Q: What does r2SCAN+rVV10 give for the reaction In-O-H* + Ti(OMe)4 → In-O-Ti(OMe)3* + MeOH (next cycle's ligand exchange; following O-H* + InMe3 → O-InMe2* + CH4 and then O-InMe2* + H2O → O-InMe(OH)* + CH4 and then O-InMe(OH)* + H2O → O-In(OH)2* + CH4; the grafted In is bonded to one O and one OH of the surface) on α-cristobalite SiO2(101) with a single-silanol surface concentration of 4.9 × 10¹⁴ cm⁻² (in-plane supercell area of 1.63 nm²) (remark: the starting surface has a lower form)?
A: The product bond length r(Ti–O) for the newly formed bond is 1.77 angstrom.

Q: What does r2SCAN+rVV10 give for the reaction TiCl4 → TiCl3* + Cl* (dissociative adsorption) on bare TiO2 anatase (101) (in-plane supercell area of 1.16 nm²)?
A: The product bond length r(Ti–O) for the newly formed bond is 1.77 angstrom and the product bond length r(Cl–Ti) for the newly formed bond is 2.23 angstrom.